## YAuO in No. 129, (100) surface, d_slab = 3.8 Å
HISS+SOC results
theoretical smallest direct gap: 2.734 eV

## ordered Sn0.5Si1.5GeC in No. 156
DFT (r2SCAN) results
density of states within about 0.2 eV of the Fermi level: 0.095 states/eV per atom

## ordered SnS0.75SeTe0.25 in No. 160, neutral S-site vacancy (V_{S}), 24-atom supercell, referenced to the pure elements
DFT (PBEsol) results
formation energy: 1.2 eV

## Mg2RuSn in P63/mmc, (0001) surface, 8.6 Å film
DFT (r2SCAN) results
mean distance to the nearest neighbour: 2.728 Å
distance between the film's outermost nuclei: 7.021 Å
shortest distance between two atoms: 2.624 Å

## Sc3RhCu2 in P-3m1, (10-10) surface, 3.9 Å film
DFT (PBEsol) results
density of states within about 0.2 eV of the Fermi level: 1.073 states/eV per atom

## Ni3In in P63/mmc, V substituting for In, 1 in 6
DFT (r2SCAN) results
spin polarisation near the Fermi level: -27.04 %
net spin moment of the cell: 2.285 μB
largest spin moment on one atom: 0.419 μB

## ordered AlP0.5As0.5 in No. 166, neutral As-site vacancy (V_{As}), 32-atom supercell, referenced to the pure elements
PBEsol+D3(BJ) results
remark: doubtful: it includes the strain energy of another functional's geometry
formation energy: 1.5 eV

## LaRhGa in No. 194
r²SCAN+SOC results
remark: doubtful: it includes the strain energy of another functional's geometry
formation energy: -0.8 eV per atom

## Sc6As5Te in No. 12, Y dopant on a Sc site (Y_{Sc}) (site 2 of 2), 1 of 18 replaced
DFT (r2SCAN) results
density of states within about 0.4 eV of the Fermi level: 0.222 states/eV per atom

## Zn2CdHgTe2Se2 in C2
DFT (PBEsol) results
volume: 28 Å³ per atom

## TaMo4CN4 in No. 156, neutral Ta antisite on the Mo site (Ta_{Mo}) (site 1 of 4), 40-atom host supercell
DFT (r2SCAN) results
mean outward shift of the defect site's first shell of neighbours: -0.007 Å
largest shift of a host atom: 0.026 Å

## Sn5Ge7 in No. 3, neutral Ge-site vacancy (V_{Ge}) (site 1 of 4), 24-atom host supercell
HSEsol results
density of states within about 0.4 eV of the Fermi level: 0.214 states/eV per atom